With r²SCAN+rVV10, we obtain for an O atom (bonded to Ru) of intact adsorbed RuO4 on 0.5 ML O(3-fold hollow)/Mo(110)-(2×1) (θ = 0.89 nm⁻²) (remark: partly dissociated, with a bond stretched by over 18%; at best metastable, as a reacted form is lower; a bond of the surface opens) a length of the O–Ru bond of 1.62 Å and a z coordinate relative to the highest non-hydrogen atom of the slab without adsorbate of 3.2 Å.

With HSE06-D3(BJ)//r²SCAN+rVV10, we obtain for the reaction H* + H* → H2(g) (recombinative desorption) at the two atoms of one dimer (Si-H and Si-H) on hydrogen-covered silicon (001)-2×1 surface with its in-plane lattice parameter changed by −3.0% (surface supercell of 2.22 nm²) (remark: r2SCAN+rVV10 missed its lab check on barriers) an E_a of 2.65 eV and a reverse activation energy from the adsorbed products of 0.55 eV.

With HSE06 on r²SCAN geometries, we obtain for an O atom (neighbours Ga at 1.85 Å (which has 4 O), Ga at 1.87 Å (4 O), Zn at 1.94 Å (4 O); 5.59 Å from the defect) at an O vacancy holding one H (charge 0; as H on metal; the missing O was bonded to 2 Ga and 2 Zn; nearest metals Zn at 1.7 Å, Ga at 2.1 Å, Zn at 2.4 Å, Ga at 2.5 Å and Ga at 3.5 Å) in amorphous Ga-Zn oxide (Ga:Zn = 2:1) (remark: a learned potential made the glass; this form is never the stable one in HSE06) a s-orbital spin population in the atom's PAW sphere of 0.012 electrons and a n_p↑ − n_p↓ within the atomic PAW sphere of 0.051 electrons.

Calculations on bis(ethylcyclopentadienyl)ruthenium adsorbed on a full inhibitor layer of pivalic acid (bound by tBuCOOH + NH2* → C5H9O2* + NH3; 3.4 per nm²), less one molecule per cell, on amorphous Si3N4 with 4.3 NH2 and 4.3 NH per nm² (1.16 nm² cell, gas at 10 Pa) with transition-state theory on ωB97M-V//r²SCAN+rVV10 (remark: not checked against measurements; one patch of a glass that a learned potential made; the slab has a lower form; with estimated vibrations) yield a log10 θ_mol,eq (fractional, non-reactive) at 250 °C of -5.4.